Calculated properties

ZrS [P4/nmm], O substituting for S, 1 in 16 by r2SCAN+D3(BJ) → ΔE$_{sub}$ -0.73 eV